DFT results

[ωB97M-V without VV10//ωB97X-D3(BJ)] gaseous Si(NCO)3, name: tris(isocyanato)silicon: total dipole moment = 0.72 D
[scalar-relativistic r²SCAN] isolated B⁰–Ir⁰ atom pair, sign convention: + for a positive Ir end, state: lowest found: dipole at 0.5 Å internuclear separation = -3.01 D, dipole at 0.6 Å internuclear separation = -2.78 D, dipole at 0.7 Å internuclear separation = -2.68 D, dipole at 0.8 Å internuclear separation = -0.75 D, dipole at 0.9 Å internuclear separation = 0.23 D, dipole at 1 Å internuclear separation = 1.21 D